{"compound": "rhombohedral YPt₂Al", "space_group": "R3̄m, No. 166", "method": "MS-PBEl", "theoretical band gap Eg [eV]": 0.0}